Calculated properties

SrCu4Sb2 (space group R-3m) by DFT-r2SCAN -> near-Fermi-level density of states (DOS, window half-width ≈ 0.2 eV) 0.266 states/eV per atom
tetragonal dimanganese arsenide (Mn2As) (space group P4/nmm) by AM05 -> near-Fermi-level density of states (DOS, window half-width ≈ 0.2 eV) 0.652 states/eV per atom, spin polarisation near the Fermi level -28.61 %, highest spin moment of any atom 2.847 Bohr magnetons; vs experiment: ordered moment 3.5 μB (tetragonal, for Mn, 290 K, Mn II site)
trigonal NbRuMo4 (space group P3m1) by DFT-r2SCAN -> near-Fermi-level density of states (DOS, window half-width ≈ 0.2 eV) 0.739 states/eV per atom, directionally averaged bare plasma frequency 4.596 eV, Drude plasma frequency for light polarized in the basal plane 4.390 eV, bare c-axis plasma frequency ω_p,c 4.984 eV, ⟨ρλ⟩ (orientational average) 10.79 10⁻¹⁶ Ω m², resistivity–mean free path product in the basal plane 11.14 10⁻¹⁶ Ω m²
YPd2Ge2 (space group I4/mmm), +1% uniaxial strain along [100] by TPSS -> near-Fermi-level density of states (DOS, window half-width ≈ 0.2 eV) 0.500 states/eV per atom
hexagonal LaPtCu4 (space group P-6m2), cell parameters taken from SrPtCu4 by DFT (LDA) -> near-Fermi-level density of states (DOS, window half-width ≈ 0.2 eV) 0.500 states/eV per atom
MoPd2 (space group Cmcm) by DFT-HSE06 -> near-Fermi-level density of states (DOS, window half-width ≈ 0.2 eV) 0.396 states/eV per atom
TiZn2Si (space group P4/mmm), -1% biaxial strain in the (001) plane by HSEsol -> near-Fermi-level density of states (DOS, window half-width ≈ 0.2 eV) 0.203 states/eV per atom, average electron speed at the Fermi level 8.627 10⁵ m/s, strain energy per atom 2.705 meV atom⁻¹, mean biaxial stress (tension positive) -3.211 GPa
Sr5Ga (space group P4/mmm), on the lattice of Ca5Ga by HISS -> near-Fermi-level density of states (DOS, window half-width ≈ 0.2 eV) 0.606 states/eV per atom
hexagonal SrPdSb (space group P-6m2), [1-100] axis strained uniaxially by +1% by DFT-r2SCAN -> near-Fermi-level density of states (DOS, window half-width ≈ 0.2 eV) 0.507 states/eV per atom, average electron speed at the Fermi level 6.063 10⁵ m/s, strain energy per atom 0.658 meV atom⁻¹, uniaxial tensile stress (negative in compression) 0.832 GPa
cubic WIrTiAl (space group F-43m) by DFT-HSE06 -> near-Fermi-level density of states (DOS, window half-width ≈ 0.2 eV) 0.408 states/eV per atom, spin polarisation near the Fermi level -57.22 %, G_Hill 103.6 GPa, Young's modulus E in the Hill approximation 269.5 GPa, c11 332.4 GPa, c12 172.3 GPa
rhombohedral Ag5Mg (space group R32) by DFT-r2SCAN -> near-Fermi-level density of states (DOS, window half-width ≈ 0.2 eV) 0.271 states/eV per atom
rhombohedral HfZrCS (space group R3m) by DFT-PBEsol -> near-Fermi-level density of states (DOS, window half-width ≈ 0.2 eV) 0.098 states/eV per atom, G_Hill 132.6 GPa, Young's modulus E in the Hill approximation 321.1 GPa, c11 338.6 GPa, c12 89.62 GPa, c13 115.2 GPa
LaScSi (space group P4/nmm) by DFT-PBEsol -> near-Fermi-level density of states (DOS, window half-width ≈ 0.2 eV) 1.451 states/eV per atom, directionally averaged bare plasma frequency 2.948 eV, Drude plasma frequency for light polarized in the basal plane 2.544 eV, bare c-axis plasma frequency ω_p,c 3.623 eV, ⟨ρλ⟩ (orientational average) 13.76 10⁻¹⁶ Ω m², resistivity–mean free path product in the basal plane 15.88 10⁻¹⁶ Ω m²
orthorhombic Ta2WGe6 (space group C222) by DFT-r2SCAN -> near-Fermi-level density of states (DOS, window half-width ≈ 0.2 eV) 0.256 states/eV per atom
Ca2Zn3Si (space group R-3m) by DFT (LDA) -> near-Fermi-level density of states (DOS, window half-width ≈ 0.2 eV) 0.452 states/eV per atom
TaNbPdNi (space group P4mm) by HISS+SOC -> near-Fermi-level density of states (DOS, window half-width ≈ 0.2 eV) 0.374 states/eV per atom, average electron speed at the Fermi level 5.676 10⁵ m/s
D022 titanium trialuminide (space group I4/mmm) by DFT-PBEsol -> near-Fermi-level density of states (DOS, window half-width ≈ 0.2 eV) 0.434 states/eV per atom, average electron speed at the Fermi level 4.646 10⁵ m/s
cubic TaW2Ru (space group F-43m) by HSEsol -> near-Fermi-level density of states (DOS, window half-width ≈ 0.2 eV) 0.526 states/eV per atom, average electron speed at the Fermi level 4.824 10⁵ m/s
hexagonal ZrCuSn (space group P6_3mc) by HISS -> near-Fermi-level density of states (DOS, window half-width ≈ 0.2 eV) 0.349 states/eV per atom
tetragonal Mg2Zr3Cu (space group P4/mmm) by DFT-PBEsol -> near-Fermi-level density of states (DOS, window half-width ≈ 0.2 eV) 1.055 states/eV per atom, directionally averaged bare plasma frequency 4.392 eV, Drude plasma frequency for light polarized in the basal plane 5.113 eV, bare c-axis plasma frequency ω_p,c 2.362 eV, ⟨ρλ⟩ (orientational average) 10.18 10⁻¹⁶ Ω m², resistivity–mean free path product in the basal plane 7.579 10⁻¹⁶ Ω m²
YNiHgGe2 (space group I-4m2), +1.5% biaxial strain in the (001) plane by DFT-r2SCAN -> near-Fermi-level density of states (DOS, window half-width ≈ 0.2 eV) 0.259 states/eV per atom, strain energy per atom 3.507 meV atom⁻¹, mean biaxial stress (tension positive) 1.847 GPa
monoclinic Mn2W (space group C2/m) by DFT-PBEsol -> near-Fermi-level density of states (DOS, window half-width ≈ 0.2 eV) 1.109 states/eV per atom, spin polarisation near the Fermi level 46.03 %, highest spin moment of any atom 1.796 Bohr magnetons
BaAg2Si2 (space group I4/mmm), -1% biaxial strain in the (110) plane by r2SCAN+SOC -> near-Fermi-level density of states (DOS, window half-width ≈ 0.2 eV) 0.354 states/eV per atom, strain energy per atom 1.782 meV atom⁻¹, mean biaxial stress (tension positive) -1.337 GPa
tetragonal LaRhSi (space group P4/nmm) by vdW-DF-cx (remark: doubtful: it relaxed to a cell whose proportions differ from the given one's by over 8%) -> near-Fermi-level density of states (DOS, window half-width ≈ 0.2 eV) 0.836 states/eV per atom